{"compound": "cubic cobalt aluminide", "space_group": "Pm-3m", "system": "compression ∥ [110], all other σij = 0", "method": "DFT-r2SCAN", "remark": "run without spin, though a magnetic state lies lower at the highest stress", "Co–Co distance for the most elongated neighbor pair under 0% compressive strain [Å]": 2.820, "Co–Co distance for the most elongated neighbor pair under 0.8% compressive strain [Å]": 2.828, "Co–Co distance for the most elongated neighbor pair under 2% compressive strain [Å]": 2.842, "Co–Co distance for the most elongated neighbor pair under 4% compressive strain [Å]": 2.871, "Co–Co distance for the most elongated neighbor pair under 6% compressive strain [Å]": 2.912, "Co–Co distance for the most elongated neighbor pair under 8% compressive strain [Å]": 2.962}